Computed values

Within r2SCAN+rVV10, a free-standing (110) film of 8 cation layers cut from monoclinic (P21/c) ZrO2 (with 5 H2O taken up on each face per 39 Å² cell) (remark: not checked against measurements) is found to have an avg. cation Bader charge, cation layer no. 1 from surface, avg. of both faces of 2.69 e, an avg. cation Bader charge, cation layer no. 2 from surface, avg. of both faces of 2.68 e, an avg. cation Bader charge, cation layer no. 3 from surface, avg. of both faces of 2.68 e and an avg. cation Bader charge, cation layer no. 4 from surface, avg. of both faces of 2.68 e. Within r2SCAN+rVV10, an isolated slab with 8 metal-atom layers built from bulk ferroelectric Pca21 HfO$_{2}$ in the (011) orientation (polar axis c, in-plane lattice relaxed, with areas as cut, bare, faces named by its polarization as cut) (remark: not checked against measurements; the film left that phase as it relaxed, and what it became depends on the search) is found to have a mean QTAIM charge of the cations in cation plane 1 from the surface at the positive end of the polarization of 2.61 e, a mean QTAIM charge of the cations in cation plane 2 from the surface at the positive end of the polarization of 2.62 e, a mean QTAIM charge of the cations in cation plane 3 from the surface at the positive end of the polarization of 2.63 e, a mean QTAIM charge of the cations in cation plane 4 from the surface at the positive end of the polarization of 2.64 e, a mean QTAIM charge of the cations in cation plane 5 from the surface at the positive end of the polarization of 2.64 e and a mean QTAIM charge of the cations in cation plane 6 from the surface at the positive end of the polarization of 2.63 e. a substrate-free Hf$_{0.5}$Zr$_{0.5}$O$_{2}$ film 4 cation layers thick, cut parallel to the (001) plane of the monoclinic P21/c crystal (Hf and Zr in alternate planes, bare) was studied in r2SCAN+rVV10 (remark: not checked against measurements), where its average net cation charge from Bader analysis in cation layer 1, counted from the termination with the higher vacuum level equals 2.60 e, its average net cation charge from Bader analysis in cation layer 2, counted from the termination with the higher vacuum level equals 2.66 e, its average net cation charge from Bader analysis in cation layer 3, counted from the termination with the higher vacuum level equals 2.66 e and its average net cation charge from Bader analysis in cation layer 4, counted from the termination with the higher vacuum level equals 2.60 e.